orthorhombic zinc germanium nitride, gold replacing zinc, 1 in 8 by hybrid DFT (HSE06) (remark: doubtful: it includes the strain energy of another functional's geometry) -> substitution energy 4.6 eV
W (Pm-3n), Na substituting for W (14-fold site), 1 in 32 by hybrid DFT (HSE06) -> substitution energy 4.9 eV
Pd$_3$Ni (I4/mmm), cobalt replacing nickel, 1 in 8 by PET-OMat-S (machine-learned potential) -> substitution energy 0.0 eV
Cr$_3$AgO$_8$ (P$\bar{1}$), manganese replacing chromium (6-fold site), 1 in 9 by DFT-PBEsol (remark: doubtful: it relaxed to a cell whose proportions differ from the given one's by over 8%) -> substitution energy 1.0 eV
h-yttrium indium oxide, copper replacing indium, 1 in 6 by r2SCAN+rVV10 (remark: doubtful: it includes the strain energy of another functional's geometry) -> substitution energy 3.6 eV
Sr$_5$Ag$_2$Zn (Fmmm), yttrium replacing strontium (9-fold site), 1 in 20 by r2SCAN+SOC (remark: doubtful: it includes the strain energy of another functional's geometry) -> substitution energy 0.4 eV
thortveitite-type scandium pyrogermanate (C2/m), selenium replacing germanium, 1 in 8 by DFT (LDA) (remark: doubtful: it includes the strain energy of another functional's geometry) -> substitution energy 3.9 eV
ZrIrPt$_2$ (P4/mmm), hafnium replacing zirconium, 1 in 8 by r2SCAN+SOC -> substitution energy -0.2 eV
Rb$_2$Cu$_2$ZrS$_4$ (P$\bar{1}$), strontium replacing rubidium, 1 in 6 by PET-MAD-S 1.6 (machine-learned potential) -> substitution energy -0.8 eV
Ga$_8$PAs$_7$ (I$\bar{4}$2m), germanium replacing gallium (next to 3 As and 1 P), 1 in 16 by r2SCAN+SOC (remark: doubtful) -> substitution energy 1.7 eV
Sb$_2$Se (P$\bar{3}$m1), lead replacing antimony (site 3 of 3), 1 in 24 by r2SCAN+rVV10 (remark: doubtful: it includes the strain energy of another functional's geometry) -> substitution energy 0.3 eV
Pd2Au (I4/mmm), Ga substituting for Au, 1 in 9 by hybrid DFT (HSE06) (remark: doubtful) -> substitution energy -1.8 eV
MgCu$_2$GeTe$_4$ (I$\bar{4}$2m), palladium replacing copper, 1 in 8 by r2SCAN+D3(BJ)-ATM -> substitution energy 0.3 eV
Sc3AsTe (P21/m), In substituting for Sc (12-fold site), 1 in 18 by OFR2 (remark: doubtful: it includes the strain energy of another functional's geometry) -> substitution energy 0.7 eV
TiMo$_2$Ge$_6$ (C222), aluminum replacing germanium (next to 5 Ge, 2 Mo and 3 Ti), 1 in 24 by DFT (LDA) (remark: doubtful: it includes the strain energy of another functional's geometry) -> substitution energy -0.5 eV
Ba$_2$Ag$_2$AsSb (P$\bar{6}$m2), silicon replacing arsenic, 1 in 4 by DFT-PBEsol -> substitution energy 1.4 eV
CaTi$_2$O$_4$ (Cmcm), gallium replacing titanium, 1 in 12 by DFT (LDA) (remark: doubtful: it includes the strain energy of another functional's geometry) -> substitution energy 3.5 eV
Sc$_5$Pt$_4$Sn (P4/mmm), titanium replacing scandium (site 3 of 3), 1 in 20 by optB88-vdW (remark: doubtful: it includes the strain energy of another functional's geometry) -> substitution energy 1.1 eV
ZnTe (zinc telluride), platinum replacing zinc, 1 in 16 by SevenNet-l3i5 (machine-learned potential) -> substitution energy 1.3 eV
Zr2RuPt3Si4 (P-4m2), Ta substituting for Zr, 1 in 8 by r2SCAN+SOC (remark: doubtful: it includes the strain energy of another functional's geometry) -> substitution energy 2.0 eV
AlB3P4 (R3m), Sb substituting for P (site 3 of 4), 1 in 16 by MACE-MPA-0 (machine-learned potential) -> substitution energy 1.8 eV
Ga$_4$Al$_2$P$_3$Sb$_3$ (P3m1), tin replacing gallium (site 4 of 4), 1 in 12 by DFT (LDA) (remark: doubtful: it includes the strain energy of another functional's geometry) -> substitution energy 0.9 eV
YZrBi (I4/mmm), lead replacing bismuth, 1 in 10 by r2SCAN+rVV10 -> substitution energy 0.5 eV
Nb3S4 (P63/m), Ru substituting for Nb, 1 in 12 by DFT (r2SCAN) -> substitution energy 2.2 eV
ZrNiGe half-Heusler, boron replacing germanium, 1 in 8 by PET-MAD-S 1.6 (machine-learned potential) -> substitution energy 2.4 eV
Nb$_6$MnAl (Pm$\bar{3}$), cobalt replacing manganese, 1 in 4 by SOGGA -> substitution energy -0.1 eV
Mg$_2$Sn$_2$P$_3$As (C2), gold replacing magnesium, 1 in 12 by DFT-PBEsol -> substitution energy 1.7 eV
Sr2Zn2As3 (C2/m), Al substituting for Zn (site 1 of 2), 1 in 12 by DFT-PBEsol -> substitution energy 0.0 eV
Ti3AlC (Pm-3m), Pb substituting for Al, 1 in 8 by MS-B86bl (remark: doubtful: it includes the strain energy of another functional's geometry) -> substitution energy 0.5 eV
V$_3$Al (P4/mmm), iron replacing vanadium (9-fold site), 1 in 24 by r2SCAN+rVV10 (remark: doubtful) -> substitution energy -0.9 eV
A15 V$_3$Pd (Pm$\bar{3}$n), iron replacing palladium, 1 in 8 by DFT-PBEsol -> substitution energy -0.4 eV
NaCa$_2$AgBr$_6$ (R3), indium replacing calcium (site 1 of 2), 1 in 6 by GAM (remark: doubtful: it includes the strain energy of another functional's geometry) -> substitution energy 3.9 eV